BaIn4Te7 (space group Pmn2_1, #31) by the Wannier-Mott model (on r2SCAN's masses and permittivity) (remark: by the Wannier-Mott model) → calculated exciton binding energy included in the optical gap 0.06 eV
silver thioarsenate (Ag3AsS4) (space group Pmn2_1, #31) by the Wannier-Mott model (on r2SCAN's masses and permittivity) (remark: by the Wannier-Mott model) → calculated exciton binding energy included in the optical gap 0.04 eV
Ba3AlSb3 (space group Cmce, #64) by the Wannier-Mott model (on r2SCAN's masses and permittivity) (remark: by the Wannier-Mott model) → calculated exciton binding energy included in the optical gap 0.04 eV
SrZnSnSe4 (space group Ama2) by the Wannier-Mott model (on r2SCAN's masses and permittivity) (remark: by the Wannier-Mott model) → calculated exciton binding energy included in the optical gap 0.07 eV
AgAlSnSe4 (space group I-4, #82) by the Wannier-Mott model (on r2SCAN's masses and permittivity) (remark: by the Wannier-Mott model) → calculated exciton binding energy included in the optical gap 0.04 eV
AgAlGeSe4 (space group I-4, #82) by the Wannier-Mott model (on r2SCAN's masses and permittivity) (remark: by the Wannier-Mott model) → calculated exciton binding energy included in the optical gap 0.04 eV
AlSiCN (space group P3m1, #156) by the Wannier-Mott model (on r2SCAN's masses and permittivity) (remark: by the Wannier-Mott model) → calculated exciton binding energy included in the optical gap 0.11 eV
tin sesquioxide (Sn2O3) (space group P2_1/c, #14) by the Wannier-Mott model (on r2SCAN's masses and permittivity) (remark: by the Wannier-Mott model) → calculated exciton binding energy included in the optical gap 0.19 eV
LiSnSe2 (space group Cm, #8) by the Wannier-Mott model (on r2SCAN's masses and permittivity) (remark: by the Wannier-Mott model) → calculated exciton binding energy included in the optical gap 0.06 eV
TlHgSbTe3 (space group Cmc2_1, #36) by the Wannier-Mott model (on r2SCAN's masses and permittivity) (remark: by the Wannier-Mott model) → calculated exciton binding energy included in the optical gap 0.00 eV
La2Te2S (space group Cmc21) by the Wannier-Mott model (on r2SCAN's masses and permittivity) (remark: by the Wannier-Mott model) → calculated exciton binding energy included in the optical gap 0.10 eV
CaB2C2 (space group I4/mcm, #140) by the Wannier-Mott model (on r2SCAN's masses and permittivity) (remark: by the Wannier-Mott model) → calculated exciton binding energy included in the optical gap 0.05 eV